At the r2SCAN+U level, Cr2NbV3(PO4)6 (space group #1) shows a Nb-site Vzz of -7.32 ×10²¹ V/m², an asymmetry parameter of the electric field gradient at Nb of 0.73, an absolute value of eQV_zz/h at the niobium nucleus of 56.6 MHz and a maximum niobium nuclear quadrupole resonance (NQR) frequency of 9.02 MHz.
According to r2SCAN, La4PdC (space group C2/c) has a mean Bader charge on lanthanum atoms of 0.96 e, a mean Bader charge on palladium atoms of -1.85 e and a mean Bader charge on carbon atoms of -1.98 e.
At the r2SCAN level, AmGeO (space group #166) shows a m* of holes parallel to the (001) plane of 0.73 mₑ and an effective mass of holes in the c direction of 9.2 mₑ.
According to r2SCAN, scheelite-type LiBiMo2O8 (space group #82) has a Li-site Vzz of -0.029 ×10²¹ V/m², an asymmetry parameter of the electric field gradient at Li of 0.00, an absolute value of eQV_zz/h at the lithium nucleus of 0.028 MHz, a maximum lithium nuclear quadrupole resonance (NQR) frequency of 0.014 MHz, a Bi-site Vzz of -1.95 ×10²¹ V/m² and an asymmetry parameter of the electric field gradient at Bi of 0.00.
At the r2SCAN level, V2CrCo3 (space group #65) shows a highest spin moment in any atom-centred sphere of 2.46 μ_B.
According to HSE06, C10H9ClN4S (space group #2) has a calculated minimum vertical gap between the valence and conduction bands of 3.09 eV and a calculated electronic band gap Eg with SOC included of 3.02 eV.
According to r2SCAN, AmSb5O12 (space group #166) has an in-plane (ab) electron effective mass of 26 mₑ and an effective electron mass in the c direction of 22 mₑ.
At the r2SCAN+rVV10 level, In3ThCl7 (space group #8) shows a ΔHf of -1.69 eV/atom.
At the r2SCAN+U+rVV10 level, Rb2TlMnCl6 (space group #2) shows a volume per atom of 28.5 Å3/atom.
According to r2SCAN+rVV10, La5CeP6 (space group #12) has a volume per atom of 27.3 Å3/atom.
At the r2SCAN+rVV10 level, C20H8NiS12 (space group #2) shows a small-sphere absorption in water over the 400–700 nm range of 3.1 μm²/μm³ and a small-sphere absorption in water over the 700–1350 nm range of 2.6 μm²/μm³.
According to r2SCAN, hexagonal Laves phase MgCo2 has a mean Bader atomic volume of magnesium of 5.6 Å3 and a mean Bader atomic volume of cobalt of 17.0 Å3.
According to r2SCAN, Ta2Ni2Ga (space group #65) has a calculated E_gap of 0.00 eV.
At the r2SCAN level, Hf3Ga (space group Pm-3m) shows a DOS at EF with SOC of 0.75 per eV per atom.
According to r2SCAN, montebrasite (LiAl(PO4)(OH)) has an Al 3p electron count per atom (filled states) of 0.7, an occupied Al 3p band center relative to the valence band maximum of -4.98 eV, a H 1s electron count per atom (filled states) of 0.3, an occupied H 1s band center relative to the valence band maximum of -5.65 eV, a P 3p electron count per atom (filled states) of 1.1 and an occupied P 3p band center relative to the valence band maximum of -5.26 eV.
According to HSE06, C13H17FO3S (space group #4) has a calculated minimum vertical gap between the valence and conduction bands of 5.20 eV and a calculated electronic band gap Eg with SOC included of 5.08 eV.